- Ti-Mn-In compound Ti$_{2}$MnIn (space group P4/mmm, No. 123), (1 1 0) surface, 8.5-Å-thick slab: DFT (PBEsol) density of states within about 0.2 eV of the Fermi level 0.833 states/eV per atom
- Pb$_{6}$S$_{5}$Se (space group Pmmm, No. 47): N12 calculated widest gap near the Fermi level 0.586 eV, calculated gap between filled and empty levels 0.586 eV
- Zr-Pt-Cu compound Zr$_{4}$PtCu (space group P4/mmm, No. 123), neutral vacant zirconium site (Va$_{\mathrm{Zr}}$) (14-fold site), 24-atom supercell, elemental reference states: DFT (PBEsol) formation energy 3.19 eV
- scandium nickel aluminum oxide (ScNiAlO$_{4}$) (space group Imma, No. 74), neutral scandium-on-nickel antisite defect (Sc$_{\mathrm{Ni}}$), 28-atom supercell, elemental reference states: DFT (r2SCAN) (remark: not the ground state) formation energy -4.16 eV
- Hf-Rh-In compound Hf$_{3}$Rh$_{4}$In (space group R$\bar{3}$m, No. 166), neutral vacant rhodium site (Va$_{\mathrm{Rh}}$) (8-fold site), 32-atom supercell, elemental reference states: PET-OMAD-S (machine-learned potential) formation energy 1.67 eV
- CrIr4 (space group I4/m), (001) surface, 5.7 Å film: DFT (PBEsol) work function 5.27 eV
- Mg-In-Sn compound Mg$_{9}$In$_{2}$Sn (space group P4/mmm, No. 123), silver at the magnesium position (Ag$_{\mathrm{Mg}}$) (site 1 of 4), sublattice concentration 1/36: r2SCAN+D3(BJ) substitution energy 0.13 eV
- V-Cr-Mn compound VCr$_{2}$Mn$_{3}$ (space group P4/mmm, No. 123), tungsten at the chromium position (W$_{\mathrm{Cr}}$), sublattice concentration 1/8: r2SCAN+rVV10 density of states within about 0.4 eV of the Fermi level 1.165 states/eV per atom
- scandium hafnium boride (Sc$_{2}$HfB$_{6}$) (space group P6/mmm, No. 191), neutral hafnium-on-scandium antisite defect (Hf$_{\mathrm{Sc}}$), 27-atom supercell, elemental reference states: DFT (PBEsol) formation energy -0.63 eV
- gallium aluminum antimonide (GaAlSb$_{2}$) (space group C222, No. 21), tellurium at the antimony position (Te$_{\mathrm{Sb}}$), 16.7% Te doping: DFT (r2SCAN) lattice constant a 3.295 Å, lattice constant b 7.611 Å, lattice constant c 7.692 Å, mean distance from the doped site to its 6 nearest neighbours 3.088 Å, change in volume per atom 2.713 %
- calcium ruthenium oxide (Ca$_{2}$Ru$_{2}$O$_{7}$) (space group Imma, No. 74), cobalt at the ruthenium position (Co$_{\mathrm{Ru}}$) (site 1 of 2), sublattice concentration 1/8: DFT (r2SCAN) (remark: doubtful) net spin moment of the cell 20.57 μB
- Mg-Ga compound Mg$_{2}$Ga$_{5}$ (space group I4/mmm, No. 139): N12 density of states within about 0.4 eV of the Fermi level 0.282 states/eV per atom
- Ba4Zn2In (space group R-3m), (0001) surface, 9.3 Å film: hybrid DFT (HSE06) (remark: doubtful: it includes the strain energy of another functional's geometry) surface energy 0.24 J/m²
- indium scandium aluminum oxide (InScAl$_{2}$O$_{6}$) (space group Cm, No. 8): DFT (r2SCAN) density 5.150 g/cm³, mean distance to the nearest neighbour 1.922 Å, lattice constant a 12.38 Å, lattice constant b 3.019 Å, lattice constant c 6.037 Å, β of the conventional cell 117.7 °
- niobium tin sulfide (NbSn$_{2}$S$_{6}$), neutral vacant tin site (Va$_{\mathrm{Sn}}$) in a sheet, 36-atom supercell, elemental reference states: hybrid DFT (HSE06) (remark: doubtful: it includes the strain energy of another functional's geometry) formation energy 3.09 eV
- Ca4BiTe2Br (space group I4/mmm), (100) surface, 15.7 Å film: DFT (r2SCAN) electron affinity 2.61 eV
- Mg-La-Au-Ag compound Mg$_{4}$La$_{2}$AuAg (space group Amm2, No. 38), (1 1 0) surface, 4.0-Å-thick slab: DFT (r2SCAN) (remark: doubtful) density of states within about 0.2 eV of the Fermi level 0.880 states/eV per atom
- calcium gold antimonide (CaAuSb), (10$\bar{1}$0)-oriented slab, ~8 Å thick, outermost Au replaced by Hg: DFT (PBEsol) mean distance to the nearest neighbour 2.961 Å, height between the outermost atoms 7.662 Å, distance from a replaced site to the nearest atom of the rest of the film 3.251 Å
- In3Ga5Se6S2 (space group Pm), Al substituting for Ga (site 4 of 5), 1 in 10: DFT (LDA) (remark: doubtful: it includes the strain energy of another functional's geometry) substitution energy -0.44 eV
- Co$_{3}$Si$_{2}$Ge (space group P$\bar{3}$m1, No. 164): DFT (r2SCAN) (remark: doubtful) density of states within about 0.4 eV of the Fermi level 0.406 states/eV per atom
- tungsten titanium molybdenum telluride (W$_{2}$TiMoTe$_{8}$) (space group P$\bar{6}$m2, No. 187), neutral molybdenum-on-tellurium antisite defect (Mo$_{\mathrm{Te}}$) (site 2 of 4), 36-atom supercell, elemental reference states: MACE-MPA-0 (machine-learned potential) (remark: doubtful: it includes the strain energy of another functional's geometry) formation energy 2.98 eV
- L10 FeNi (space group P4/mmm), (110) surface, 7.0 Å film: DFT (PBEsol) mean distance to the nearest neighbour 2.432 Å, distance between the film's outermost nuclei 5.214 Å, shortest distance between two atoms 2.424 Å
- W-Al compound WAl$_{12}$ (space group Im$\bar{3}$, No. 204), silicon at the aluminum position (Si$_{\mathrm{Al}}$), sublattice concentration 1/24: DFT (r2SCAN) lattice constant a 7.525 Å, mean distance from the doped site to its 11 nearest neighbours 2.793 Å, change in volume per atom -0.570 %
- niobium arsenide (NbAs$_{2}$) (space group C2/m, No. 12): DFT (PBEsol) formation energy -0.60 eV per atom